Computed values

According to r²SCAN+U, Rb2CrF4 [No. 139] (remark: the magnetic order is undecided) has a largest atomic magnetic moment of 3.14 μB, a net magnetization of 0.37 T and an energy change from FM to the most stable non-FM ordering of 0.0 meV per magnetic atom.

At the DFT (PBEsol) level, Cs2NaMoF6 [No. 225] shows a largest atomic magnetic moment of 1.64 μB, a net magnetization of 0.00 T and an energy change from FM to the most stable non-FM ordering of -1 meV per magnetic atom.

At the DFT (r2SCAN) level, RbBiCu2F8 [I422] shows a largest atomic magnetic moment of 0.75 μB, a net magnetization of 0.00 T and an energy change from FM to the most stable non-FM ordering of -3 meV per magnetic atom.

At the DFT (PBE) level, LuCrO4 [No. 141] shows a largest atomic magnetic moment of 0.75 μB, a net magnetization of 0.15 T, an abs(P(E_F)) of 100 % and an energy change from FM to the most stable non-FM ordering of 12 meV per magnetic atom.

According to r²SCAN+U, NiCoAc2O6 [No. 148] has a largest atomic magnetic moment of 1.53 μB and a net magnetization of 0.29 T.

According to r²SCAN+U, Mn2MoO4 [No. 12] has a largest atomic magnetic moment of 4.27 μB, a net magnetization of 0.27 T and an energy change from FM to the most stable non-FM ordering of -45 meV per magnetic atom.

At the r²SCAN+U level, Mn2Cr5O12 [No. 2] (remark: the magnetic order is undecided) shows a largest atomic magnetic moment of 2.80 μB, a net magnetization of 1.07 T, an abs(P(E_F)) of 100 % and an energy change from FM to the most stable non-FM ordering of -5 meV per magnetic atom.

At the DFT (r2SCAN) level, Li2BaMn2As3 [P-4m2] shows a largest atomic magnetic moment of 4.12 μB, a net magnetization of 0.61 T, an abs(P(E_F)) of 100 % and an energy change from FM to the most stable non-FM ordering of 17.4 meV per magnetic atom.